Calculated properties

Formula	System	Method	Remark	Result
the reaction RuO(PhEt)* → RuO* + PhEt* on Ru(10-11)	PhEt: ethylbenzene	optB88-vdW//rev-vdW-DF2	the same calculation in rev-vdW-DF2 missed its lab check	reaction barrier measured from the adsorbed reactant 0.14 eV
CCHCHCCHO(ads) → CHCCHCHC(ads) + O(ads) on the Rh(211) surface	-	r2SCAN+rVV10//rev-vdW-DF2	the same calculation in rev-vdW-DF2 missed its lab check; the slab's lower magnetic state isn't used	reaction barrier measured from the adsorbed reactant 0.88 eV
Mo(PF3)4* fragmentation step giving Mo(PF3)3* + PF3* on an Mo(110) slab	-	rev-vdW-DF2	this method missed its lab check; an earlier saddle may be higher	reaction barrier measured from the adsorbed reactant 0.36 eV
the reaction MoOBr2* → MoBr2* + O* on Si-terminated tetragonal MoSi2(112)	-	r2SCAN+rVV10//rev-vdW-DF2	the same calculation in rev-vdW-DF2 missed its lab check	reaction barrier measured from the adsorbed reactant 0.36 eV
the reaction Ti(NH2)Br4* → Ti(NH2)Br3* + Br* on N/Ti-terminated TiN(100)	-	optB88-vdW//rev-vdW-DF2	the same calculation in rev-vdW-DF2 missed its lab check	reaction barrier measured from the adsorbed reactant 0.47 eV
the reaction CH3CH2OH* → CH3CHOH* + H* on Ir(111)	-	RPBE//rev-vdW-DF2	-	reaction barrier measured from the adsorbed reactant 0.69 eV; transition-state level on the energy profile, with the gas-phase reactant as zero 0.72 eV
H atom transfer from adsorbed AlH3Cl to the Al-terminated θ-CuAl2(001) surface, leaving AlH2Cl*	-	optB88-vdW//rev-vdW-DF2	the same calculation in rev-vdW-DF2 missed its lab check	reaction barrier measured from the adsorbed reactant 0.51 eV